We ran DFT (PBEsol) on cubic AlF3 (ε_biax = -1% in the (001) plane) and found that its average electron effective mass is 0.55 m_e.
We ran DFT (PBE) on K3MoI6 (No. 225) (in the unit cell of K3MoBr6) and found that its direction-averaged hole mass m_h (harmonic mean) is 1.590 m_e and its maximum local spin moment is 2.085 Bohr magnetons.